Compound  Space group  System  Functional  Remark  Result
trigonal Cd2MgTe3  P3m1, trigonal  (0001) plane strained biaxially by +2%, remaining dimensions unchanged  DFT-PBEsol  -  E_strained − E_unstrained 6.987 meV per atom; mean in-plane stress σ_∥ (positive = tensile) 1.698 GPa
rhombohedral AlInO3  R32, rhombohedral  -2% isotropic strain within the (10-10) plane  DFT-PBEsol  -  E_strained − E_unstrained 9.403 meV per atom; mean in-plane stress σ_∥ (positive = tensile) -6.843 GPa
cubic SrTiO3  Pm-3m  +1% uniaxial strain along [001]  DFT-PBE  -  E_strained − E_unstrained 0.877 meV per atom; uniaxial stress (+ tensile, − compressive) 2.550 GPa
GaAl2N3  Immm  +1.6% uniaxial strain along [100]  CHGNet 0.3.0+D3(BJ) (machine-learned potential)  -  E_strained − E_unstrained 1.859 meV per atom; uniaxial stress (+ tensile, − compressive) 4.109 GPa
monoclinic PdP2  C2/c, monoclinic  +1% isotropic strain within the (001) plane  DFT (LDA)  -  E_strained − E_unstrained 2.155 meV per atom; mean in-plane stress σ_∥ (positive = tensile) 2.120 GPa
Li2PdO2  Immm  +2% biaxial strain in the (100) plane  RPBE  -  E_strained − E_unstrained 4.011 meV per atom; mean in-plane stress σ_∥ (positive = tensile) 2.788 GPa
trigonal ZnHgS2  P3m1, trigonal  -1.2% isotropic strain within the (0001) plane  Stillinger-Weber (force field)  -  E_strained − E_unstrained 2.696 meV per atom; mean in-plane stress σ_∥ (positive = tensile) -1.607 GPa
TiTa6  R-3  +2.25% biaxial strain in the (0001) plane  DFT-PBEsol  doubtful  E_strained − E_unstrained 12.56 meV per atom
RuFeNiAl  F-43m  +0.8% uniaxial strain along [111]  MACE-MPA-0 (machine-learned potential)  -  E_strained − E_unstrained 0.724 meV per atom; uniaxial stress (+ tensile, − compressive) 2.241 GPa
rhombohedral Zn5S3Te2  R3m, rhombohedral  -1% [11-20] uniaxial strain  PET-MAD-S 1.6 (machine-learned potential)  -  E_strained − E_unstrained 0.672 meV per atom; uniaxial stress (+ tensile, − compressive) -0.871 GPa
51R-SiC  R3m  +3% biaxial strain in the (0001) plane  Tersoff (force field)  -  E_strained − E_unstrained 32.26 meV per atom; mean in-plane stress σ_∥ (positive = tensile) 16.10 GPa
monoclinic MoWTe4  C2/m, monoclinic  uniaxial ε_[001] = +1.6%, ε_⊥ = 0  rev-vdW-DF2  -  E_strained − E_unstrained 2.433 meV per atom; uniaxial stress (+ tensile, − compressive) 1.955 GPa
CuRh2Se4  Fd-3m  +1% biaxial strain in the (110) plane, other dimensions held  CHGNet 0.3.0 (machine-learned potential)  -  E_strained − E_unstrained 1.875 meV per atom; mean in-plane stress σ_∥ (positive = tensile) 1.414 GPa
tetragonal Cu2LaSi2  I4/mmm, tetragonal  +3% [110] uniaxial strain  PET-OMAD-S (machine-learned potential)  -  E_strained − E_unstrained 5.951 meV per atom; uniaxial stress (+ tensile, − compressive) 3.771 GPa
monoclinic AuCoC2Se2  Pc, monoclinic  -1% isotropic strain within the (001) plane  DFT-PBE  -  E_strained − E_unstrained 2.031 meV per atom; mean in-plane stress σ_∥ (positive = tensile) -2.480 GPa
monoclinic CdZnSi2O6  Cm, monoclinic  -1.5% isotropic strain within the (010) plane  PET-OMat-S (machine-learned potential)  -  E_strained − E_unstrained 5.573 meV per atom; mean in-plane stress σ_∥ (positive = tensile) -6.108 GPa